orthorhombic HfNb2C2 (011) [Immm]
functional: RPA, on RPBE's structures
CO adsorption energy (RPA): -1.98 eV

triclinic Bi4Ge5HO14(BO3) [P1]
functional: r2SCANh
calculated minimum direct band gap: 4.67 eV
crystallographic density D_x: 5.97 g cm⁻³
decomposition energy ΔE_d (compound minus competing phases): 67 meV/atom

rhombohedral strontium nitride fluoride (Sr2NF) [R-3m]
functional: DFT-r2SCAN
ΔE_f: -2.07 eV atom⁻¹

hexagonal Sr3Ag2S4 [P6_3mc]
functional: the study of doping limits (r2SCAN+rVV10, against HSE06's band edges)
p-type pinning energy relative to the VBM: 0.32 eV
n-type doping limit below the conduction band minimum: 1.01 eV
lesser of the p-type doping limit above E_V and the n-type doping limit below E_C: 0.32 eV

trigonal Ba2Zr2Ru7 [P-3m1]
functional: DFT-r2SCAN
mean atomic volume: 22.5 Å^3/atom

hexagonal Zn4In2O7 [P6_3/mmc]
functional: DFT-r2SCAN
incompressibility: 151 GPa

tetragonal Ni3RhPt2 [P4/mmm]
functional: DFT-r2SCAN
net spin moment: 0.74 μ_B/atom

CuBe2AlO4 [R-3m]
functional: r2SCAN+U
mean atomic volume: 8.3 Å^3/atom